Calculated properties

formula & system & theory & highest Hirshfeld spin population on one Cl atom & Hirshfeld spin population on the hexafluoroacetylacetonato ligand \\
\hline
gaseous SiCl3(hfac)⁺ & doublet, cation of: trichloro(hexafluoroacetylacetonato)silane & ωB97X-D3(BJ) & 0.61 & 0.00 \\